DFT results

Compound & Symmetry & Case & Method & Remark & Smallest-magnitude principal value of the ⁶⁹Ga hyperfine tensor [MHz] & ⁶⁹Ga A-tensor eigenvalue of intermediate magnitude [MHz] & Gallium-69 hyperfine parameter along the principal axis of strongest coupling [MHz] \\
\hline
β-gallium oxide & - & Pd_Ga, charge -1, spin 1, on the Ga site with 6 O at a mean 2.00 Å, about Cs symmetry, nucleus: Ga with 6 O at 1.95 to 2.10 Å, 3.1 Å from the atom with the most spin, mean of 2 alike & HSE & the isotropic part lacks core polarization & -8.87 & -9.81 & -10.0 \\
wurtzite GaN & P63mc & Sc on Ga's site next to interstitial N, charge 0, spin 1/2, about C1 symmetry, nucleus: Ga with 4 N at 1.92 to 1.94 Å, 2.75 Å from the atom with the most spin & HSE & the isotropic part lacks core polarization & 145 & 147 & 200 \\